- monoclinic Hf7 In4 Nb1 (#8): HSEsol DOS within ~0.4 eV of EF 0.543 states/eV per atom
- Au2Ag8Zn, (001) film, about 12 Å thick (on the ordered crystal's own axes): HSEsol vacuum work function 4.3 eV
- monoclinic Cu1 Ge1 In1 O4 (#9), Sn_Ge, 1 out of 4: HSE06 hybrid DFT computed largest gap near EF 0.921 eV, computed HOMO-LUMO gap 0.921 eV
- tetragonal In2 La1 Pd1 Rh1 (#129), (100) surface, 6.8 Å thick: DFT (PBEsol) computed band-gap energy 0.0 eV
- orthorhombic Pt3 W1 (#59): PET-OMAD-S (machine-learned potential) formation energy -0.3 eV/atom
- hexagonal C2 Nb4 Sn1 Zn1 (#187), neutral Vac_C, 32-atom supercell, elemental reference states: HSE06 hybrid DFT (remark: doubtful: it includes the strain energy of another functional's geometry) E_f 2.9 eV
- hexagonal Hf1 N6 Zr5 (#187), neutral Vac_Zr (site 3 of 3), 48-atom supercell, elemental reference states: PET-MAD-S 1.6 (machine-learned potential) E_f 4.7 eV
- Cr1 Ir1 Mn1 Si1, (110) surface slab, thickness ≈ 8 Å, Ti substituted for the outermost Cr: PBEsol+DMFT largest lasting magnetic moment of any d shell in the paramagnetic regime 3.013 μ_B, maximum instantaneous local moment of a d shell 3.301 μ_B